* ordered Sn0.5Ge0.5S (space group Pmn21, No. 31): DFT-HSE06 computed smallest valence-to-conduction band separation at the same k-point 1.63 eV, computed E_gap with SO coupling 1.19 eV
* Zn3Tl2Se4 (space group P2/c, No. 13): DFT-r2SCAN (remark: with spin-orbit coupling) E_compound − E_competing phases 62 meV/atom
* AgCaI3 (space group C2/c, No. 15), (201) facet: DFT-r2SCAN (remark: perhaps lowered by a distortion) γ_surf 0.12 J m-2
* Sc4Be3Si5 (space group P-6m2), spin-orbit: if heavy: DFT-r2SCAN 300 K resistivity of 8-nm-wide square nanowires from r2SCAN, corrected for spin-orbit interaction where applicable 34.3 uOhm cm
* MoPb3O6 (space group C2/c, No. 15), (001) facet: DFT-r2SCAN γ_surf 0.12 J m-2
* Mg2YLa2 (space group R-3m, No. 166): isotropic Eliashberg theory in PBEsol isotropic Eliashberg T_c 0.5 K
* Bi2TiO5 (space group Cmc21), carriers: electrons: HSE06 with spin-orbit coupling where it matters, over all directions effective mass of electrons 0.56 m₀
* Ti5SiSb2 (space group I4/mcm, No. 140), (100) facet: DFT-r2SCAN γ_surf 1.48 J m-2